Calculated properties

r2SCAN on a learned potential's paths run on Ta2AlC MAX phase, Al_i diffusion, path: the easiest finished: migration barrier = 0.14 eV
HSE run on ordered crystalline InGaZnO4 [#10], Na_i diffusion, 1+ charge state finished: migration barrier (along [0 1 0]) = 0.73 eV
RPA+ on HSE06's orbitals run on zinc-blende GaAs, Sb_i diffusion, 1+ charge state finished: migration barrier (in all three dimensions) = 0.90 eV
r²SCAN run on diamond-cubic Si [#227], H_i diffusion, 1- charge state finished: migration barrier (in all three dimensions) = 0.41 eV
r²SCAN run on zinc-blende BAs, Sn_i diffusion, neutral charge state (remark: this method missed its lab check) finished: migration barrier (in all three dimensions) = 2.75 eV
RPA+ on HSE06's orbitals run on ordered ferroelectric Hf0.5Zr0.5O2, Co_i diffusion, 3+ charge state (remark: At the highest saddle the closed shell isn't the lowest electronic state; If the spin changes on the way, to 2 unpaired electrons, the barrier in r2SCAN in the smaller cell could be as low as 3.18 eV; If the spin changes on the way, to 4 unpaired electrons, the barrier in r2SCAN could be as low as 2.86 eV; If the spin changes on the way, to 4 unpaired electrons, the barrier in HSE06 could be as low as 2.88 eV; this method missed its lab check) finished: migration barrier (along [1 0 0]) = 3.68 eV
RPA+ on HSE06's orbitals run on monoclinic ZrO2, In_i diffusion, 3+ charge state (remark: this method missed its lab check) finished: migration barrier (within the (-1 0 2) plane) = 2.30 eV
CCSD(T) embedded in RPA+ run on zinc-blende AlAs, Br_i diffusion, 1+ charge state (remark: not checked against measurements) finished: migration barrier (in all three dimensions) = 1.23 eV
HSE run on GeO2 [P42/mnm], S migration by the interstitial mechanism, rutile, charge +2 finished: migration barrier (along [1 1 0]) = 2.36 eV
RPA+ on HSE06's orbitals run on diamond-cubic C, interstitial vanadium diffusion, 1+ charge state finished: migration barrier (in all three dimensions) = 3.13 eV
CCSD(T) embedded in RPA+ run on wurtzite ZnO, S_i diffusion, neutral charge state (remark: this method missed its lab check) finished: migration barrier (in all three dimensions) = 0.85 eV
RPA+ on r2SCAN's orbitals run on anatase TiO2, V_O-mediated N_O diffusion, 1+ charge state (remark: The lowest form's or the saddle's largest moves, in the smaller cell and then in HSE06, add up to over 0.8 Å, so HSE06's value is less sure; this method missed its lab check) finished: migration barrier (along [0 1 0]) = 1.62 eV